hydroxylated bixbyite Y2O3(111), with 3.1 bridging OH per nm², surface Y atom (bonded to 5 O, and to C of the adsorbate; 1.3 Å below the adsorbate-free surface's top heavy atom) beside the adsorbed product of the step OH* + aniline → NHPh* + H2O, coverage 0.52 per nm² by PBEsol ΔSCF on r2SCAN+rVV10 geometries (remark: its lab check passed, but had no case like this; the product may have lower forms; less sure for a transition metal in a compound) => Y 3d5/2 chemical shift referenced to the substrate's own Y 3d5/2 line 0.14 eV